Calculations on the TS for F penetration into the Ni/Si-terminated NiSi(010) surface (axes b < a < c, 1.7 F atoms/nm², between its most stable site up to 2.15 Å deep and that 2.15 to 4.3 Å deep) with rev-vdW-DF2 (remark: rough, as the saddle is mainly a motion of other atoms; the saddle leads to a state with a displaced host atom) yield a lower frequency of the two F modes orthogonal to the reaction coordinate in a rigid host of 236 cm⁻¹ and a larger of the two fluorine normal-mode frequencies transverse to the reaction path with the host immobilized of 412 cm⁻¹.

With r²SCAN+rVV10, we obtain for the PtSSe-over-SnS₂ heterostructure (S-Pt-Se upward) with a top-layer displacement of 5/12 along the long cell diagonal relative to AbC CaB stacking (commensurate cell strained to a common lattice, A/B/C lettering from the lowest plane up, upper case for anions, AbC AbC at a shift of 1/3) (remark: not checked against measurements) a stacking energy relative to AbC AbC of 12.41 meV per unit cell, a vertical distance between the nearest atomic planes of adjacent layers of 3.004 Å and a change in electrostatic potential from the bottom vacuum to the top vacuum of 588.4 mV.

Calculations on InGaZnO₄:Zr (R3m) at a doping concentration of 4.9×10²⁰ cm⁻³ (4% of In replaced) (Ga/Zn layer-ordered crystal, periodic neutral dopants, pristine r2SCAN cell, no SOC) with DFT-r2SCAN (remark: the same calculation in HSE06 missed its lab check) yield a calculated energy gap change due to doping, between the band edges of host character of 0.027 eV.

Calculations on migration of the N atom deeper into Mo at its (111) surface (5.8 at./nm² of adsorbed N (3 per simulation cell), surface-to-subsurface migration of the weakest-bound atom between its most stable sites, final depth up to 2.15 Å, others as surface spectators) with RPBE on rescaled rev-vdW-DF2 geometries (remark: not checked against measurements) yield an overall energy barrier without zero-point correction of 2.57 eV.

With r²SCAN+rVV10, we obtain for the band of the O-H stretch of hydrogen-bonded OH bonded to two Hf (the 2nd highest in wavenumber of 3 such; one mode per cell) at the reacting site before the step O-H* + (O)2HfCl2* → (O)3HfCl* + HCl (earlier: HfCl4 binds at O-H and loses Cl as HCl, then the grafted group loses Cl as HCl to another O-H; one surface proton had also moved) on hydroxylated monoclinic HfO₂(001) slab carrying 7.6 bridging OH groups per square nanometer (slab model with a cell area of 1.1 nm²) a mean internuclear distance r of the bonds taking part in the stretch of 0.986 Å, a bond-projected interatomic force constant in Cartesian coordinates of 38.2 eV/Å² and a H-bond length d(H···O) of 1.88 Å.

Calculations on Al(CH3CH(CH2)CH3)3 adsorbed on Al-terminated Ni2Al3(10-11) with r²SCAN+rVV10//rev-vdW-DF2 (remark: the same calculation in rev-vdW-DF2 missed its lab check on binding energies; some starts fell apart, so it may be short-lived) yield a free energy of adsorption with harmonic vibrational contributions at 200 °C and 10 Pa of -0.14 eV, a free energy of adsorption with harmonic vibrational contributions at 300 °C and 10 Pa of 0.15 eV and a free energy of adsorption with harmonic vibrational contributions at 400 °C and 10 Pa of 0.45 eV.

Calculations on Zn substituting for Mo at the (112)[1-10] symmetric tilt grain boundary in C11b MoSi2 (1.22 solute atoms per nm²) with RPBE (remark: not checked against measurements) yield a segregation energy at the most favourable site relative to the corresponding bulk MoSi₂ site, negative if bound of -0.84 eV.

With r²SCAN+rVV10, we obtain for the reaction Si-O + H2 → Si-H + H-O of one molecule with one Si-O bond in amorphous-phase ZrSiO₄ (one site chosen for a low-lying TS, bond length 1.61 Å, attacked Si neighbors: 4 O, leaving O neighbors: 1 Si + 1 Zr, Si–O–Zr angle: 126°) (remark: not checked against measurements; a learned potential made the glass; the search is unsure in glasses with a metal) a ΔE(free molecule + empty glass → pre-reaction complex) of -0.02 eV.

With r²SCAN+rVV10, we obtain for an isolated Cu atom on a single WS₂ layer (remark: this method missed its lab check on metal adatoms) an energy of adsorption from the free atom (negative for stable adsorption) of -1.448 eV.

With r²SCAN+rVV10//rev-vdW-DF2, we obtain for the dissociation of adsorbed ScI₃ into adsorbed ScI₂ and I on CH₃-precovered Al/Sc-terminated Al₃Sc(111) (8.6 CH₃/nm²) (periodic surface cell of 1.16 square nanometres) (remark: the same calculation in rev-vdW-DF2 missed its lab check on clean surfaces' barriers; it binds differently on the clean surface) a change in apparent activation energy relative to the clean surface, both measured from the gas phase of 3.05 eV.

Calculations on an In atom (in C2H6In; bonded to 2 C, and to 2 F of the surface) of reacted InMe3 (split into C2H6In (on Al and F) and CH3 (on Al)) on AlN(0001) surface with three F atoms per four surface Al atoms (adsorbed at an areal density of 1.00/nm²) with PBEsol ΔSCF on r²SCAN+rVV10 geometries (remark: its lab check passed, but had no case like this; the slab has an unscreened polarization field; the slab's own field lowers the top's lines by roughly 0.55 eV against the substrate's; its calibration, in a metal, may not carry over; other products may be lower) yield an E_B(In 3d5/2) (adsorbate-free surface E_vac = 0, calibrated to one experimental line) of 451.78 eV.

Calculations on a single Au adatom at a densely packed step edge of W(110) with r²SCAN+rVV10 (remark: this method missed its lab check on barriers; the slab's magnetism may be an artefact) yield an E_a for hopping on the upper terrace of 0.260 eV, a diffusion barrier for hopping along the lower step edge of 0.285 eV, a downhill hopping barrier across the step, from the upper edge of 0.204 eV and an Ehrlich–Schwoebel barrier for hopping (step-descent saddle energy minus terrace saddle energy) of -0.061 eV.

Calculations on one Au interstitial in FSG (SiOF) with 7% F (for q = 0, averaged over cells with only the lowest-energy site of each counted) with HSE06 on r²SCAN geometries (remark: not checked against measurements; the glass is a bond-switching model) yield an insertion energy relative to an isolated Au atom of 0.09 eV.

With DFT-HSE06, we obtain for Al_Si-Si_Hf in hafnon (hafnium silicate) (charge -2, spin 1/2, about C1 symmetry, nucleus: Si with 3 O at 1.67 to 1.77 Å, part of the defect and with the most spin) (remark: the isotropic part lacks core polarization) a ²⁹Si isotropic hyperfine coupling constant of -2403 MHz and a ²⁹Si anisotropic hyperfine parameter b (with A∥ = a + 2b) of -53.9 MHz.

With DD-PBE0 on HSE06 geometries, we obtain for Al_C-Va_C in cubic diamond (carbon) (charge 0, spin 1/2, about Cs symmetry, nucleus: C with 4 C at 1.53 to 1.54 Å, 2.45 Å from the atom with the most spin, mean of 4 alike) a ¹³C Fermi contact term a of 10.8 MHz, a ¹³C anisotropic hyperfine parameter b (A∥ = a + 2b) of 2.73 MHz and a N↑ − N↓ in the atom's Voronoi cell of 0.019 electrons.

With HSE06-D3(BJ)//r²SCAN+rVV10, we obtain for the etch step (*N)3Si(NH2) + HF(g) + H2O(g) → (*N)3SiF + H2O(g) + NH3(g) (HF replacing NH2, with H2O as the proton's relay) on NH₂/NH-terminated β-Si₃N₄(101̄0) (4.5 NH₂/nm², 4.5 NH/nm²) (lateral cell size: 1.32 nm²) (remark: not checked against measurements) a ΣE(isolated products) − ΣE(isolated reactants) of -0.85 eV, an energy of reaction for the most favourable site examined, with reactants and products at infinite separation of -1.01 eV and an energy change on forming the adsorbed products from the separated reactants of -1.90 eV.

With r²SCAN+rVV10, we obtain for Y/W co-substituted anatase TiO₂ with 2 Y and 1 W on the Ti sublattice per 16 f.u. (most stable arrangement identified, P1 cell fully relaxed at 0 GPa, ideal anatase axis convention with a ≤ b) (remark: not checked against measurements; includes local shifts around the defects) a site-averaged Ti polar displacement δ_a of 0.021 Å, a b component of the average Ti polar displacement of 0.013 Å and a mean Ti polar displacement ⟨u_c⟩ of 0.002 Å.

With DD-PBE0 on HSE06 geometries, we obtain for Mg_Zr-Ti_Zr in m-zirconium dioxide (charge -1, spin 1/2, about C1 symmetry, nucleus: Ti with 7 O at 1.78 to 2.51 Å, part of the defect, 4.22 Å from the atom with the most spin) (remark: this charge is never the stable one) a N↑ − N↓ in the atom's Voronoi cell of 0.000 electrons.

Calculations on a bilayer of WSiGeN4 (N-Si-N-W-N-Ge-N from the bottom) in AbBcBbA CaAbAaC stacking (sites lettered from the bottom, anions in capitals) with HSE06-D3(BJ) on r²SCAN+rVV10 geometries (remark: not checked against measurements; sensitive to the layer spacing, which this method didn't relax) yield a ΔE relative to AbBcBbA BcCaCcB stacking of -7.61 meV per unit cell.

Calculations on an O atom (bonded to 2 Ga and 1 Zn; 3.89 Å from the defect) at interstitial H (charge -1; as H on metal; nearest metals Ga at 1.6 Å, Zn at 1.8 Å, Ga at 2.9 Å, Ga at 3.2 Å and Zn at 3.2 Å) in amorphous ternary oxide containing gallium and zinc in a mole ratio of 2 to 1 with HSE06 on r²SCAN geometries (remark: such values missed their lab check; a learned potential made the glass; usually not the lowest form at this charge) yield a ¹⁷O QCC (C_Q) of 4.83 MHz.

With DFT-r2SCAN, we obtain for an O atom (bonded to 2 In, 1 Ga and 1 Zn; 3.19 Å from the defect) at interstitial H (charge -1; as H on metal; nearest metals In at 1.8 Å, In at 2.0 Å, Ga at 3.2 Å, Zn at 3.3 Å and Ga at 3.5 Å) in a-In–Ga–Zn–O with cation ratio In:Ga:Zn = 3:1:1 (remark: not checked against measurements; a learned potential made the glass; usually not the lowest form at this charge; without the cell's charged background, about 0.2 eV higher per unit of positive charge; with the core hole its sign may differ) an initial-state contribution to the O 1s binding energy shift from the average over O atoms in the defect-free film of -0.40 eV and a ΔE_B(O 1s, initial state) with respect to the same site in the defect-free cell of -0.02 eV.

With harmonic transition-state theory on RPBE//rev-vdW-DF2, we obtain for the reaction CCCC(CF)O* → CCCC(C)O* + F* on Al/Cu-terminated θ-CuAl2(101) (remark: the surface itself rearranges; the barrier may be far too high, as the top wasn't joined to the reactant; no saddle, as the path falls straight to the products) a log10 of the forward rate constant in s⁻¹ at 200 °C of 6.3, a log10 of the forward rate constant in s⁻¹ at 300 °C of 7.5 and a log10 of the forward rate constant in s⁻¹ at 400 °C of 8.4.

Calculations on Ca_Ga-Mg_Ga in GaN (gallium nitride) (charge -1, spin 1/2, about Cs symmetry, nucleus: Mg with 4 N at 2.01 to 2.09 Å, part of the defect, 2.09 Å from the atom with the most spin) with r²SCAN on HSE06 geometries yield an e²qQ/h for ²⁵Mg of 10.4 MHz and a N↑ − N↓ in the atom's Voronoi cell of -0.001 electrons.

Calculations on a periodically repeated stack of (100)-oriented TiO₂ and SnO₂ layers on a common anatase lattice (2 and 1 cation planes in turn, stress-free, space group Imma, the ideal anatase cell's axes) with PBEsol on r²SCAN+rVV10 geometries (remark: not checked against measurements) yield a mean Born effective charge Z*_aa of Ti of 5.85 e, a bb component of the Born effective charge tensor averaged over Ti sites of 6.08 e, a mean titanium Born dynamical charge along c of 5.53 e, a mean Born effective charge Z*_aa of Sn of 4.91 e, a bb component of the Born effective charge tensor averaged over Sn sites of 4.15 e and a mean tin Born dynamical charge along c of 4.33 e.